Computed values

Task: estimate the rev-vdW-DF2 result for CH3OH adsorbed on Mo(110) precovered with 4.5 N(CH3)2 per nm² (1.12 nm² cell) (remark: this method missed its lab check on clean surfaces).
Answer: E_ads (negative if bound) -0.30 eV

Task: estimate the r²SCAN+rVV10 result for the band of the Si-O stretch of O bonded to Hf and Si (mixed with the Hf-O stretch of O bonded to Hf and Si; one mode per cell) at the reacting site after the step O-Hf(C5H5)2Cl* + H2O → O-Hf(C5H5)2(OH)* + HCl (earlier: HfCp2Cl2 binds at O-H and loses Cl as HCl) on OH-terminated α-cristobalite SiO2(101) with 4.9 single Si-OH groups per nm² (1.6 nm² supercell) (remark: the product may have lower forms).
Answer: d_avg of the bonds involved in the stretching mode 1.590 Å, interatomic force constant along the bond axis, from the Cartesian Hessian 29.1 eV/Å² and share of the assigned vibration in the band 66 %

Task: estimate the transition-state theory on RPBE with PBEsol's prefactor result for a Rh self-adatom on Rh(111) with 25 at.% Sb in the outermost layer (remark: not checked against measurements; the added element's arrangement is assumed).
Answer: rate constant k_hop(25 °C) per path, easiest direction 3.8e+09 s⁻¹, rate constant k_hop(100 °C) per path, easiest direction 1.3e+10 s⁻¹ and rate constant k_hop(250 °C) per path, easiest direction 5.4e+10 s⁻¹

Task: estimate the ωB97M-V/SMD//B3LYP-D4 result for the second transition state of attack by aqueous HF with H3O⁺ on the TiO2 model cluster Ti(OH)2F-OTi(OH)3 (Ti–O cleavage pathway) (3 further explicit waters, etchant at 1 mol/L, its parts already together, a path on which the metal first binds the new group; at this point: Ti-O breaks).
Answer: Ti-O WBO (bond to leaving group) 0.04, charge of the central Ti in Knizia's intrinsic atomic orbital scheme 1.48 e and intrinsic atomic orbital (IAO) charge of the departing oxygen -0.64 e

Task: estimate the LAK on r²SCAN geometries result for an In atom (bonded to 6 O; 3.64 Å from the defect) (the lower in coupling of 2 such) at an O vacancy (charge 0; the missing O was bonded to 3 In; nearest metals In at 1.6 Å, In at 1.9 Å, In at 2.1 Å, In at 3.6 Å and In at 3.6 Å) in In-Zn-O in the amorphous phase (In:Zn at. ratio 5:1) (remark: such values missed their lab check, which had only other elements; a learned potential made the glass).
Answer: quadrupole coupling constant C_Q of ¹¹⁵In 124 MHz

Task: estimate the r²SCAN-D4//ωB97X-D3(BJ) result for the gas-phase oxidative addition Ir(hfac)(CO)2 + SiH2Cl2 → IrH(SiHCl2)(hfac)(CO)2 (hfac: hexafluoroacetylacetonate) (remark: the same calculation in ωB97M-V missed its lab check on activation energies).
Answer: 298 K activation enthalpy for the singlet channel measured from the separated-reactant asymptote 42.8 kJ mol⁻¹

Task: estimate the r²SCAN+rVV10 on rescaled rev-vdW-DF2 geometries result for a layer of atomic O on the (0001) facet of Ru (O areal density 10.5 atoms nm⁻²) (remark: the same calculation in rev-vdW-DF2 missed its lab check on pure metals).
Answer: mean adsorption energy per O atom, O taken from gaseous H2O minus H2, negative if exothermic -0.21 eV

Q: What does DD-PBE0 on HSE06 geometries give for Ir on Zr's site in monoclinic ZrO2 (P21/c) (charge -2, spin 1/2, about C1 symmetry, nucleus: Zr with 7 O at 2.05 to 2.34 Å, 3.63 Å from the atom with the most spin) (remark: not checked against measurements; this charge is never the stable one; the sign means little, as η is near 1)?
A: The ⁹¹Zr nuclear quadrupole coupling constant (NQCC) is 28.6 MHz.

Task: estimate the HSE result for interstitial H near the interfaces of the Si(001)/SiO2/ZrO2 stack (depth 4.9 Å in the amorphous ZrO2, from interface 2 (the first interface between SiO2 and ZrO2), 1 O neighbours in charge state +1, 3 Zr in charge state -1) (remark: one site in one model; this method missed its lab check; includes rebonding).
Answer: total mass-weighted displacement, +1/-1 7.6 amu^½ Å

Task: estimate the rev-vdW-DF2 result for N penetration into NiSi(010) (Ni/Si termination) (axes b < a < c, the most weakly bound atom of an adsorbed layer of 10.4 N atoms/nm² (6 per cell), with the others left on the surface, from its most stable site up to 2.15 Å deep to that 2.15 to 4.3 Å deep) (remark: not checked against measurements; a host atom moved far off its site; metastable, as a structure with a displaced host atom lies lower; a whole plane shifted sideways, so it may depend on the slab's size; not the effective barrier, as the route passes a lower minimum that would trap the atom).
Answer: E_TS − E_IS without zero-point energy 1.57 eV

Task: estimate the RPBE//rev-vdW-DF2 result for the reaction Si3H8* → SiH3SiH2SiH2* + H* on Si-terminated MnP-type RhSi(011) (axes b < a < c) precovered with 10.1 F per nm² (1.58 nm² surface supercell) (remark: the layer has a lower arrangement that the search missed; the surface itself rearranges; counts from the reactant's rearranged layer; may include a further rebuilding of the surface; a lower path, on which other bonds change too, may exist; the barrier may be too low, as DFT didn't follow the whole path; the clean surface was searched harder than the layer; DFT didn't follow the whole path; it binds differently on the clean surface).
Answer: ΔΔE_TS (covered − clean, each vs. gas phase) 0.74 eV

Q: What does r²SCAN give for an O atom (bonded to 2 Ga and 1 Zn; 2.81 Å from the defect) at an O vacancy holding one H (charge -1; as H on metal; the missing O was bonded to 2 Ga and 1 Zn; nearest metals Ga at 1.7 Å, Zn at 2.0 Å, Ga at 2.5 Å, Zn at 3.0 Å and Ga at 3.1 Å) in Ga-Zn-O in the amorphous phase (Ga:Zn at. ratio 2:1) (remark: such values missed their lab check; a learned potential made the glass; metals trap two of the electrons)?
A: The C_Q(¹⁷O) is 5.17 MHz and the quadrupole asymmetry parameter η is 0.48.

Q: What does r²SCAN ΔSCF on r²SCAN+rVV10 geometries give for an O atom (in C4H10AlO; bonded to C and Al) of reacted AlMe2(OiPr) (split into C4H10AlClO (with Cl from the slab, with no bond to the surface) and CH3 (on Si)) on Si(111) with a full monolayer of Cl, one bound to each top Si atom (surface coverage 0.87 nm⁻²) (remark: its lab check passed, but had no case like this; other products may be lower)?
A: The O 1s core ionization energy (relative to the vacuum level of the surface with no adsorbate, calibrated using one experimental peak) is 536.33 eV.

Task: estimate the r²SCAN result for the 9 O atoms (those within 4 Å of the defect) at interstitial H (charge -1; as H on metal; nearest metals Zn at 1.6 Å, Zn at 1.7 Å, Zn at 2.4 Å, Zn at 2.4 Å and Zn at 3.0 Å) in Ga-Zn-O in the amorphous phase (Ga:Zn at. ratio 1:5) (remark: not checked against measurements; a learned potential made the glass; usually not the lowest form at this charge; without the cell's charged background, about 0.2 eV higher per unit of positive charge).
Answer: average initial-state O 1s core-level binding energy shift relative to the same atoms in the defect-free structure -0.01 eV

Q: What does r²SCAN give for an O atom (bonded to 1 Ga and 2 Zn at 1.80 to 1.95 Å) in Ga-Zn-O in the amorphous phase (Ga:Zn at. ratio 1:1) (undefected host, quenched structure no. 4) (remark: such values missed their lab check; a learned potential made the glass)?
A: The C_Q(¹⁷O) is 5.27 MHz and the quadrupole asymmetry parameter η is 0.55.

Task: estimate the PBEsol ΔSCF on HSE06 geometries result for an O atom (bonded to 1 Si at 1.64 Å and 1 As at 1.83 Å with an angle of 110°; bonded to the added As; 0.9 Å into the amorphous Si3N4 from the interface) at a Si dangling bond (backed by two N and one O) with As in place of the Si (charge -1; spin moment 1 μB; 0.1 Å into the amorphous Si3N4 from the interface) in a stack of SiO2 on Si3N4 (remark: atoms' shifts narrowly missed their lab check; one small model of the interface).
Answer: initial-state part of the defect-induced O 1s BE shift (same atom, with vs. without the defect) -0.88 eV and final-state (screening) contribution to the O 1s binding energy shift relative to the same atom in the defect-free structure -0.61 eV

Q: What does G0W0@ωB97X-D3(BJ)//ωB97X-D3(BJ) give for gaseous Hf(NH2)2(NMe2) (name: diamido(dimethylamido)hafnium) (remark: not checked against measurements)?
A: The negative of the energy of occupied level 7 relative to vacuum, counted from the highest, degenerate levels grouped is 13.1 eV, the negative of the energy of occupied level 8 relative to vacuum, counted from the highest, degenerate levels grouped is 13.2 eV, the negative of the energy of occupied level 9 relative to vacuum, counted from the highest, degenerate levels grouped is 13.8 eV, the negative of the energy of occupied level 10 relative to vacuum, counted from the highest, degenerate levels grouped is 15.1 eV, the negative of the energy of occupied level 11 relative to vacuum, counted from the highest, degenerate levels grouped is 15.4 eV and the negative of the energy of occupied level 12 relative to vacuum, counted from the highest, degenerate levels grouped is 15.8 eV.

Q: What does ωB97M-V/SMD//B3LYP-D4 give for GeH2(SiH3)–SiH3 + H2O (aqueous Ge–Si cleavage, SiGe cluster model) (no additional explicit waters, 1 M etchant, direct pathway without adduct formation) (remark: this method missed its lab check; the change with temperature is unreliable; ωB97M-V's barriers for Ge and SiGe are far above those from measured etch rates)?
A: The free energy of activation ΔG_act (80 °C, max. rise from reactants or any prior minimum) is 219.2 kJ mol⁻¹, the per-bond log10 TST rate (rate in s⁻¹) in water alone at T = 80 °C is -19.6, the free energy of activation ΔG_act (160 °C, max. rise from reactants or any prior minimum) is 225.8 kJ mol⁻¹ and the per-bond log10 TST rate (rate in s⁻¹) in water alone at T = 160 °C is -14.3.

Task: estimate the DD-r²SCAN result for P on In's site next to Sn on In's site in zinc-blende InP (F-43m) (in its lowest form at each charge) (remark: the pair may not be bound).
Answer: lowest principal elastic dipole moment at charge +3 and E_F = E_v (positive sign: defect expands the lattice) -4.1 eV, P_2 (principal elastic dipole components ordered P_1 ≤ P_2 ≤ P_3, positive = expansive), q = +3, E_F = E_VBM -3.7 eV and P_1 in the +3 charge state for E_F = E_v (elastic dipole principal values ordered P_1 ≥ P_2 ≥ P_3, positive for dilatation of the crystal) -3.4 eV

Task: estimate the r²SCAN+rVV10 result for BF3 on clean Al(111) (molecular adsorbate, areal density 0.91 nm⁻²).
Answer: adsorption-induced deformation energy of the surface 0.00 eV, E_def(adsorbate) 0.00 eV, interaction term of the adsorption energy, with adsorbate and surface in their deformed geometries -0.21 eV, nonlocal dispersion component of E_ads -0.11 eV, ZPE change on adsorption 0.00 eV and maximum harmonic frequency of the adsorbate 1439 cm^-1

Q: What does PBEsol with a finer k-mesh on r²SCAN+rVV10 geometries give for a w-Al0.67Sc0.33N(0001) capacitor (Pt(111) electrodes, shorted, V = 0) (8 cation planes thick, ordered alloy (minority cations in zigzag chains), epitaxially strained fcc Pt, ideally abrupt interfaces, single polar domain, Al as the top electrode's first atomic plane, P up, toward the top interface) (remark: the same calculation in HSE06 missed its lab check; an electrode reconstructed)?
A: The φ_Bn at the interface where P points from the electrode into the film is 1.47 eV, the electron SBH at the interface on the head side of the polarization vector is 1.13 eV, the p-type SBH (polarization away from the interface) is 1.24 eV and the hole barrier height for polarization directed toward the interface is 1.59 eV.

Q: What does PBEsol on rescaled r²SCAN geometries give for a free-standing (110) slab, 1.74 nm thick, of TaC (tantalum carbide) (Fm-3m) (11 atomic layers thick, [001] transport direction, T = 300 K) (remark: not checked against measurements)?
A: The ballistic conductance per unit width is 17.6 G₀/nm, the ballistic conductance per unit cross-sectional area is 0.789 ×10¹⁵ S/m², the ballistic conductance per unit area normalised by its bulk value is 0.830 and the σ/σ_bulk (same constant τ) is 0.637.

Q: What does RPBE on r²SCAN geometries give for one impact of a neutral 25 eV H atom on uncovered amorphous InGaZnO4 surface (normal incidence, impact line 0.86 Å from an O atom 2.0 Å below the top and 1.02 Å from a Zn atom 2.0 Å below the top, slab at 0 K, at peak force on the projectile) (remark: not checked against measurements; one trajectory, not a mean; a learned potential made the glass)?
A: The PE vs. resting slab + distant projectile is 3.83 eV.

Task: estimate the ωB97M-V/SMD//B3LYP-D4 result for aqueous H2O2 oxidation of Si–H in Si(SiH3)(OH)2-H with F⁻ present, a cluster model of Si (3 extra waters included explicitly, relative to the preassociated etchant at 1 M, multistep oxidation path) (remark: this method missed its lab check; the change with temperature is unreliable; probably too high, as this functional overestimates saddles with a long O-O bond).
Answer: free energy of activation ΔG_act (80 °C, max. rise from reactants or any prior minimum) 112.4 kJ mol⁻¹ and log10 of the per-bond transition state theory rate in s⁻¹ at 80 °C with 1 M preformed etchant complex -3.8